First-principles data

formula  space group  system  theory  remark  result
SrAgBiSe3 (010) surface  P2_1/m  slab thickness = 4.2 Å  PBEsol  -  conduction band minimum below the vacuum level 3.6 eV
RuN2  Pnnm  Cu substituting for Ru, 1 in 8  HSE06  -  density of states within about 0.4 eV of the Fermi energy 0.202 states/eV per atom
Au5CuSn6 (11-20) surface  P-31m  slab thickness = 11.2 Å  PBEsol  -  density of states within about 0.2 eV of the Fermi energy 0.473 states/eV per atom
In3GaAl2As6  Cm  -  PET-OMAD-S (machine-learned potential)  -  formation energy -0.3 eV atom⁻¹
MgNb2Ir3 (110) surface  P4/mmm  slab thickness = 4.1 Å  optB88-vdW  -  vacuum work function 4.6 eV
BaPd4Bi2  P42/mnm  Sn substituting for Bi, 1 in 8  HSE06  -  substitution energy -0.3 eV
Ta3Ni2 (110) surface  I4/mmm  slab thickness = 8.9 Å  HSE06  -  density of states within about 0.2 eV of the Fermi energy 0.698 states/eV per atom
Fe4Pd4Ni5  I4/m  (100) surface, 14.0 Å film  PBEsol  -  density of states within about 0.2 eV of the Fermi energy 0.841 states/eV per atom; spin polarization ratio near the Fermi energy -67.10 %; highest spin magnetic moment among all atomic sites 3.147 μ_B
TaMoSe4  -  antimony-for-selenium substitution (Sb_Se) (next to 3 Ta) in a sheet, 1/24 substitution  SG4  -  vacuum work function 5.1 eV
Al3B5P5As3  P3m1  titanium-for-aluminum substitution (Ti_Al) (site 2 of 3), 1/9 substitution  r2SCAN+D3(BJ)  -  substitution energy 0.7 eV
LaY5As6  C2/m  -  r2SCAN  -  lattice constant a 7.216 angstrom; unit-cell parameter b 12.50 angstrom; c-axis length 7.215 angstrom; density 5.594 g/cm^3; nearest-neighbor distance averaged over all atoms 2.909 angstrom; interaxial angle β in the conventional cell 109.5 degrees
Y4GaTeSe2  P2/m  neutral vacancy on the tellurium sublattice (V_Te), 32-atom host supercell  PBEsol  -  density of states within about 0.4 eV of the Fermi energy 0.432 states/eV per atom
TaNb2VN4 (11-20) surface  P3m1  slab thickness = 7.2 Å  PBEsol  doubtful  magnetic moment 0.0 μB/atom
Rh3PtAl4  Pmmm  -  MS-PBEl  -  density of states within about 0.4 eV of the Fermi energy 0.291 states/eV per atom
SrLa2O4  Cmcm  barium-for-lanthanum substitution (Ba_La), doped with 25% barium  TASK  -  total magnetization of the cell 1.004 μ_B
TaIrSi  Pnma  tungsten-for-tantalum substitution (W_Ta), 1/8 substitution  PBEsol  -  density of states within about 0.4 eV of the Fermi energy 0.366 states/eV per atom